Calculated properties

At the optB88-vdW//r2SCAN+rVV10 level, (ethylcyclopentadienyl)(pyrrolyl)ruthenium adsorbed on a full inhibitor layer of acetylacetone (enol) (bound by Hacac → C5H7O2* + ½ H2; 3.4 per nm²) on bare TiN(100) slab (1.78 nm² cell) (remark: not checked against measurements; its electronic state is in doubt) shows a molecular adsorption energy (negative if bound) of -0.73 eV.
At the r2SCAN+rVV10 level, bis(cyclopentadienyl)ruthenium adsorbed on β-Si$_{3}$N$_{4}$(0001) slab with surface densities of 6.0 nm⁻² for Cl and 6.0 nm⁻² for NH (1.50 nm² cell) (remark: not checked against measurements) shows a molecular adsorption energy (negative if bound) of -0.45 eV.
At the transition-state theory on r2SCAN+rVV10 level, the reaction [C4H9S]* + Ru(tmm)(CO)3 → [C4H9S]Ru(tmm)(CO)2* + CO (Ru(tmm)(CO)3 = tricarbonyl(trimethylenemethane)ruthenium) at a full inhibitor layer of butanethiol (bound by BuSH + F* → C4H9S* + HF; 4.2 per nm²), less one molecule per cell, on amorphous HfO$_{2}$ with a surface F density of 6.7 nm⁻² (1.19 nm² cell, gas at 10 Pa) (remark: not checked against measurements; an unconfirmed saddle; one patch of a glass that a learned potential made; the separated products may be too high; the slab has a lower form; with estimated vibrations) shows a log10 of the net rate per site in s⁻¹ at 150 °C, for this reaction in the absence of competing ones of -16.4, a log10 of the net rate per site in s⁻¹ at 250 °C, for this reaction in the absence of competing ones of -13.5 and a log10 of the net rate per site in s⁻¹ at 350 °C, for this reaction in the absence of competing ones of -11.4.
According to r2SCAN+rVV10, the reaction O-H* + MoO2Cl2 → O-MoO2Cl* + HCl at a full inhibitor layer of butylphosphonic acid (bound by BuPO3H2 → PC4H10O3* + H*; 2.8 per nm²), less one molecule per cell, on OH-terminated wz-CoO(0001), 5.7 bridge-bonded OH per nm², a model for cobalt's native oxide (1.40 nm² cell) (remark: not checked against measurements) has a transition-state energy relative to the separated reactants of -1.46 eV, an activation barrier relative to the adsorbed state of 0.75 eV, a shift of the transition-state energy by the inhibitor, inhibited less uninhibited surface, each at its best site of 0.19 eV, a reaction energy from the separated reactants to the adsorbed products of -1.58 eV and a reaction energy to the fully separated products, referenced to the separated reactants of -1.16 eV.
According to r2SCAN+rVV10, the reaction MoCl5 → MoCl4* + Cl* on amorphous Al$_{2}$O$_{3}$ with a surface F density of 7.2 nm⁻² (1.11 nm² cell) (remark: this method missed its lab check on barriers; includes a rearrangement of the surface; one patch of a glass that a learned potential made; the adsorbed molecule has a nearly broken bond; the saddle may be that of another motion; the slab has a lower form) has an activation barrier relative to the adsorbed state of 1.29 eV.
At the transition-state theory on optB88-vdW//r2SCAN+rVV10 level, the reaction [C3H6Cl2Si]H* + RuO4 → [C3H6Cl2Si]ORuO2(OH)* at a full inhibitor layer of trichloro(propyl)silane (bound by Si(nPr)Cl3 → SiC3H7Cl2* + Cl*; 2.0 per nm²) on bare Cu(111) (1.48 nm² cell, gas at 10 Pa) (remark: not checked against measurements; an unconfirmed saddle; with estimated vibrations) shows a log10 of the first-order rate constant for reaction of the adsorbed species, in s⁻¹, at 250 °C of 0.8.
According to rev-vdW-DF2//r2SCAN+rVV10, the reaction Ru(EtCp)* + H2 → RuH* + EtCpH on amorphous MoO3 with 4.1 OH per nm² (a model of molybdenum's native oxide), carrying the product of O-H* + Ru(EtCp)2 → O-Ru(EtCp)* + EtCpH (1.46 nm² cell) (remark: not checked against measurements; one patch of a glass that a learned potential made) has a reaction energy to the fully separated products, referenced to the separated reactants of 2.03 eV.
According to rev-vdW-DF2//r2SCAN+rVV10, the reaction O-H* + MoCl5 → O-MoCl4* + HCl at a full inhibitor layer of (dimethylamino)trimethylsilane (bound by SiMe3(NMe2) + H* → SiC3H9* + C2H7N; 2.5 per nm²) on hydroxylated α-cristobalite SiO$_{2}$(101) (4.9 single silanols/nm²) (1.63 nm² cell) (remark: not checked against measurements) has a transition-state energy relative to the separated reactants of 1.59 eV, an activation barrier relative to the adsorbed state of 2.02 eV, a shift of the transition-state energy by the inhibitor, inhibited less uninhibited surface, each at its best site of 2.41 eV, a reaction energy from the separated reactants to the adsorbed products of 1.09 eV and a reaction energy to the fully separated products, referenced to the separated reactants of 0.66 eV.
According to transition-state theory on rev-vdW-DF2//r2SCAN+rVV10, the reaction C4H7O* → C3H7* + CO* at a full inhibitor layer of butanoic acid (bound by nPrCOOH → C4H7O* + O* + ½ H2; 3.9 per nm²) on clean molybdenum (110) surface (1.54 nm² cell) (remark: r2SCAN+rVV10 missed its lab check on layers' densities and losses; faster ways of decomposing weren't searched; the product can fall back, so it assumes a further step that takes 1 s; the products may lie far above their lowest places; with estimated vibrations) has a log10 of the net rate per site in s⁻¹ at 150 °C, for this reaction in the absence of competing ones of -15.3, a log10 of the net rate per site in s⁻¹ at 250 °C, for this reaction in the absence of competing ones of -12.4 and a log10 of the net rate per site in s⁻¹ at 350 °C, for this reaction in the absence of competing ones of -10.5.
At the r2SCAN+rVV10 level, the reaction HfCl4 → HfCl3* + Cl* at a full inhibitor layer of (dimethylamino)dimethyl(3,3,3-trifluoropropyl)silane (bound by SiMe2(C2H4CF3)(NMe2) → SiC6H13NF3* + CH3*; 1.3 per nm²), less one molecule per cell, on clean tungsten (110) surface (1.48 nm² cell) (remark: not checked against measurements) shows a transition-state energy relative to the separated reactants of -2.75 eV, an activation barrier relative to the adsorbed state of 0.22 eV, a shift of the transition-state energy by the inhibitor, inhibited less uninhibited surface, each at its best site of 0.27 eV and a reaction energy from the separated reactants to the adsorbed products of -3.13 eV.
At the transition-state theory on ωB97M-V//r2SCAN+rVV10 level, the reaction Mo(cht)(CO)2* + H2 → MoH(CO)2(cht·H)* (with further changes of bonds) on amorphous Ta$_{2}$O$_{5}$ with 4.7 OH/nm² after Mo(cht)(CO)$_{3}$ → Mo(cht)(CO)$_{2}$* + CO (1.27 nm² cell, gas at 10 Pa) (remark: not checked against measurements; a higher saddle may lie on the way; one patch of a glass that a learned potential made; other bonds change too; the product can fall back, so it assumes a further step that takes 1 s; the slab has a lower form) shows a log10 of the net rate per site in s⁻¹ at 150 °C, for this reaction in the absence of competing ones of -16.6, a log10 of the net rate per site in s⁻¹ at 250 °C, for this reaction in the absence of competing ones of -15.4, a log10 of the net rate per site in s⁻¹ at 350 °C, for this reaction in the absence of competing ones of -14.7 and a log10 of the net rate per site in s⁻¹ at 450 °C, for this reaction in the absence of competing ones of -14.2.
At the transition-state theory on optB88-vdW//r2SCAN+rVV10 level, the reaction MoO2Cl2 → MoO2Cl* + Cl* at a full inhibitor layer of butylphosphonic acid (bound by BuPO3H2 → PC4H10O3* + H*; 3.8 per nm²), less one molecule per cell, on bare C54 TiSi$_{2}$(001) surface (1.57 nm² cell, gas at 10 Pa) (remark: not checked against measurements; from a constrained structure, not a true saddle; no saddle was found; the slab has a lower form; with estimated vibrations) shows a log10 of the reactive sticking probability at 400 °C of 0.0.
At the r2SCAN+rVV10 level, the reaction Ru(cymene)(chd·H)* + H2 → RuH(cymene)* + chd·H2 on Si(100)-(2×1), with one H on each dimer atom, carrying the product of Si-H* + Ru(cymene)(chd) → Si-Ru(cymene)(chd·H)* (1.18 nm² cell) (remark: not checked against measurements; a lower path may exist; the precursor's own reaction is doubtful; the saddle may be that of another motion) shows an activation barrier relative to the adsorbed state of 0.99 eV and a transition-state energy relative to the separated reactants of 0.93 eV.
According to r2SCAN+rVV10, tricarbonyl(trimethylenemethane)ruthenium adsorbed on a full inhibitor layer of butyl(dimethylamino)dimethylsilane (bound by SiMe2(nBu)(NMe2) → SiC8H20N* + ½ H2; 1.9 per nm²), less one molecule per cell, on clean ruthenium (0001) surface (1.57 nm² cell) has a closest-contact distance r$_{min}$ from adsorbate Ru to surface Ru of 2.69 angstrom, a minimum interatomic distance between C of the adsorbed molecule and Ru of the substrate surface of 1.90 angstrom, a h(Ru) of the precursor above the uppermost heavy atom of the unperturbed layer of -4.7 angstrom and a net Bader charge of the adsorbed molecule of -1.13 e.
At the optB88-vdW//r2SCAN+rVV10 level, the reaction [C2H6N]* + HfCl4 → Cl* + [C2H6N]HfCl3 at a full inhibitor layer of bis(dimethylamino)dimethylsilane (bound by SiMe2(NMe2)2 → SiC4H12N* + C2H6N*; 1.3 per nm²) on clean c-TaN(100), distorted (1.54 nm² cell) (remark: not checked against measurements; its electronic state is in doubt; the ideal slab's distortion is peculiar to this cell) shows a reaction energy to the fully separated products, referenced to the separated reactants of -0.27 eV.
According to transition-state theory on optB88-vdW//r2SCAN+rVV10, tricarbonyl(2,3-dimethylbutadiene)ruthenium adsorbed on OH-terminated amorphous InGaZnO$_{4}$ (6.9 OH nm⁻²) (1.16 nm² cell) (remark: not checked against measurements; one patch of a glass that a learned potential made; the slab has a lower form) has an Arrhenius E$_{a}$ for molecular desorption at 250 °C of 0.91 eV, a decadic logarithm of the molecular desorption rate constant in s⁻¹ at 150 °C of 7.2, a decadic logarithm of the molecular desorption rate constant in s⁻¹ at 250 °C of 9.3, a decadic logarithm of the molecular desorption rate constant in s⁻¹ at 350 °C of 10.7 and a decadic logarithm of the molecular desorption rate constant in s⁻¹ at 450 °C of 11.7.